Computed values

crystal; system; theory; remark; Al-O bond length (min) [Å]; longest Al–O bond [Å]; distance from surface Al to the bonded F atom of the adsorbate [Å]
clean (0001) face of Al2O3 in the alpha phase; "surface Al atom (bonded to 3 O, and to F of the adsorbate; 0.3 Å above the adsorbate-free surface's top heavy atom; one of 2 alike) beside the adsorbed product of the step MoF6 → MoF5* + F*, surface coverage 0.73 nm⁻²"; r²SCAN+rVV10; the product may have lower forms; 1.71; 1.81; 1.76